{"formula": "scandium copper telluride (ScCuTe₂)", "sg": "P3m1", "case": "(11-20)-oriented surface, d_slab = 4.2 Å", "xc": "PET-OMat-S (machine-learned potential)", "surface energy [J/m2]": 0.3}
{"formula": "TaNbN2", "sg": "P-6m2", "case": "(11-20) surface, 8.9 Å film", "xc": "DFT-PBEsol", "surface energy [J/m2]": 2.9}
{"formula": "chalcopyrite CdGeP2", "sg": "I-42d", "case": "(110) surface, 6.1 Å film", "xc": "DFT (r2SCAN)", "remark": "doubtful: it includes the strain energy of another functional's geometry", "surface energy [J/m2]": 0.7}
{"formula": "beta-NaFeO2-type LiGaS₂", "case": "(110)-oriented surface, d_slab = 10.1 Å", "xc": "DFT (r2SCAN)", "remark": "doubtful: it includes the strain energy of another functional's geometry", "surface energy [J/m2]": 0.7}
{"formula": "AlWMo", "sg": "I4mm", "case": "(100) surface, 4.8 Å film", "xc": "optB88-vdW", "remark": "doubtful: it includes the strain energy of another functional's geometry", "surface energy [J/m2]": 3.0}
{"formula": "In", "sg": "P63/mmc", "case": "(0001) surface, 5.5 Å film", "xc": "revPBE", "remark": "doubtful: it includes the strain energy of another functional's geometry", "surface energy [J/m2]": 0.3, "measured": "In (I4/mmm): mean surface energy = 0.674 J/m² (high temperature, near melting point)"}
{"formula": "tungsten molybdenum silicide (WMo₂Si₆)", "sg": "C222", "case": "(001)-oriented surface, d_slab = 6.6 Å", "xc": "DFT-PBE", "surface energy [J/m2]": 2.0}
{"formula": "Cu3Au-type Pt₃Cd", "case": "(111)-oriented surface, d_slab = 9.2 Å", "xc": "PET-OMat-S (machine-learned potential)", "surface energy [J/m2]": 1.1}
{"formula": "YSc2N3", "sg": "Immm", "case": "(010) surface, 9.3 Å film", "xc": "DFT (LDA)", "remark": "doubtful: it includes the strain energy of another functional's geometry", "surface energy [J/m2]": 1.3}
{"formula": "cubic SrF₂", "case": "(111)-oriented surface, d_slab = 6.6 Å", "xc": "PW91", "surface energy [J/m2]": 0.5, "measured": "surface energy = 0.42 J/m² (single crystal, (111) face, cleavage)"}
{"formula": "Ga5P3As2", "sg": "R3m", "case": "(11-20) surface, 7.9 Å film", "xc": "PET-MAD-S 1.6 (machine-learned potential)", "surface energy [J/m2]": 0.8}
{"formula": "Al2NP", "sg": "R-3m", "case": "(11-20) surface, 9.4 Å film", "xc": "DFT (r2SCAN)", "remark": "doubtful: it includes the strain energy of another functional's geometry", "surface energy [J/m2]": 0.0}
{"formula": "tetragonal GeS₂", "sg": "I-42d", "case": "(110)-oriented surface, d_slab = 9.8 Å", "xc": "PET-OMat-S (machine-learned potential)", "surface energy [J/m2]": 0.5}
{"formula": "body-centered cubic Mo", "case": "(110)-oriented surface, d_slab = 8.9 Å", "xc": "PW91", "remark": "doubtful: it includes the strain energy of another functional's geometry", "surface energy [J/m2]": 2.9, "measured": "Mo (Im-3m): mean surface energy = 1.96 J/m² (solid at melting point)"}
{"formula": "zirconium titanium nitride (Zr₂TiN₃)", "sg": "P-3m1", "case": "(10-10)-oriented surface, d_slab = 10.9 Å", "xc": "DFT-PBEsol", "surface energy [J/m2]": 2.9}
{"formula": "Au", "sg": "Im-3m", "case": "(111) surface, 7.5 Å film", "xc": "DFT-PBE", "remark": "doubtful: it includes the strain energy of another functional's geometry", "surface energy [J/m2]": 0.9, "measured": "Au (Fm-3m): mean surface energy = 1.35 J/m²"}